DFT results

[rev-vdW-DF2] Mg4ZrSnO8 in P2/m, +3% biaxial strain in the (001) plane: average electron effective mass = 0.38 m₀
[DFT-PBE] Al₂BiYO₆ in I4̄2m: average electron effective mass = 0.31 m₀
[DFT (LDA)] hexagonal boron nitride, [112̄0] axis strained uniaxially by -0.8%: average electron effective mass = 0.45 m₀
[DFT-PBE] Cd2V2O7 in C2/m, -3.6% biaxial strain in the (001) plane, other dimensions held: average electron effective mass = 1.53 m₀
[DFT-PBE] ZnHgCdS₃ in P3m1: average electron effective mass = 0.07 m₀
[DFT-PBE] ZrTiN2O in Cc: average electron effective mass = 1.33 m₀
[DFT-PBE] Zr₃Hf₂O₁₀ in I4/mmm, biaxial ε∥ = +2%, (001) plane: average electron effective mass = 0.86 m₀
[GLLB-SC] silver bromide in Cmcm, fixed InBr cell: average electron effective mass = 0.28 m₀ [lab value: unstrained AgBr (Fm-3m): electron mass 0.289 m_e (polaron mass, cyclotron resonance)]
[DFT-PBEsol] As₃N₅ in Imm2, biaxial ε∥ = +2.4%, (100) plane: average electron effective mass = 0.25 m₀
[SCAN] SrPbHf2O6 in Fm-3m, on the lattice of SrCaHf2O6: average electron effective mass = 0.37 m₀
[PBE+D3(BJ)] Cs2CaH2Cl2 in P4/mmm: average electron effective mass = 1.10 m₀
[DFT-PBE] LuRbSeTe in Pmm2: average electron effective mass = 0.40 m₀
[DFT-PBEsol] germanium monosulfide, sheet, in-plane uniaxial ε = +0.8%, ⊥ shortest lattice translation: average electron effective mass = 0.18 m₀
[PBE+D3(BJ)] Ca₆P₃Br₂Cl in P31m: average electron effective mass = 0.76 m₀
[rev-vdW-DF2] W3MoO12 in I4mm, -0.8% uniaxial strain along [001] (remark: doubtful): average electron effective mass = 0.24 m₀
[DFT-r2SCAN] barium dititanate in C2/m, biaxial ε∥ = +3%, (001) plane: average electron effective mass = 1.03 m₀
[DFT-r2SCAN] Ti₃HfO₈ in C2/m, [001] axis strained uniaxially by +0.75% (remark: doubtful): average electron effective mass = 0.99 m₀
[GFN1-xTB (tight binding)] ZrSi₇C₈ in P3m1: average electron effective mass = 5.15 m₀
[DFT-r2SCAN] Ti₂SrCaO₆ in Pmm2: average electron effective mass = 0.65 m₀
[DFT-PBEsol] monoclinic AlGaO₃, uniaxial [100] strain of +1.6%, laterally clamped: average electron effective mass = 0.31 m₀
[DFT-r2SCAN] GaInSc₂Se₆ in R3 (remark: doubtful: two programs disagree under PBEsol): average electron effective mass = 0.28 m₀
[rev-vdW-DF2] Pb3TaPO8 in R3m: average electron effective mass = 0.66 m₀
[DFT-PBEsol] Sn₂MgCd₃O₈ in Pm, biaxial ε∥ = -1%, (100) plane: average electron effective mass = 0.18 m₀
[DFT-PBE] CuPt-type GaInP₂, biaxial ε∥ = -0.75%, (0001) plane: average electron effective mass = 0.07 m₀ [lab value: GaInP2 (partially ordered, R3m): electron mass 0.08 m_e (film, from linear shift of interface free-electron to acceptor line in GaAs/GaInP2 heterostructure, magneto-photoluminescence)]